Crystal & Symmetry & Functional & Mean atomic volume [Å3/atom] \\
\hline
BeCO₃ & R3̄c, rhombohedral & r2SCAN meta-GGA & 7 \\
N3Cl & Cmc21 & HSE06+D3 & 18 \\
TiCrCuO₄ & C2/m, monoclinic & r2SCAN+U & 11 \\
Ni2Cr2Se5 & C2/m & r2SCAN+rVV10 & 18 \\
FeSrAsO & P2₁/m, monoclinic & r2SCAN meta-GGA & 17 \\
Hf₂GeN₄ & P4₁22, tetragonal & r2SCAN meta-GGA & 12 \\
Be₈MgC₃N₂ & P3̄m1, trigonal & r2SCAN+rVV10 & 7 \\
CoSc₂P & Amm2, orthorhombic & r2SCAN meta-GGA & 17 \\
AlFeAc₂O₆ & P4/nbm, tetragonal & r2SCAN+U & 12 \\
Ru₇CoSc₄Sb₄ & P4̄3m, cubic & r2SCAN meta-GGA & 16 \\
OsSe₆ & P1̄, triclinic & r2SCAN+rVV10 & 22 \\
La3MoAs5 & P4212 & r2SCAN+rVV10 & 26 \\
Bi₄RhScBa₃ & P2₁/m, monoclinic & r2SCAN meta-GGA & 36 \\
NbMn₂Si & Fm3̄m, cubic & r2SCAN meta-GGA & 12 \\
Ga₃CuO₅ & P2₁/m, monoclinic & r2SCAN meta-GGA & 11 \\
Ga₂Ni₂O₅ & P2₁/m, monoclinic & r2SCAN+U & 10 \\